DFT results

low-density amorphous InGaZnO4 (5.53 g/cm³), In atom (neighbours O at 2.06, 2.08, 2.08 and 2.09 Å; nearest metal In at 3.16 Å; 2.26 Å from the defect) at an O vacancy (charge +2; the missing O was bonded to 1 In, 1 Ga and 1 Zn; nearest metals Ga at 2.0 Å, Zn at 2.1 Å, In at 2.3 Å, Ga at 2.6 Å and Ga at 3.3 Å) by HSE06 on r2SCAN geometries (remark: such values missed their lab check, which had only other elements; a learned potential made the glass; includes a lasting rearrangement of the glass) -> nuclear quadrupole interaction constant C_Q(¹¹⁵In) 320 MHz, asymmetry parameter η of the electric field gradient tensor 0.32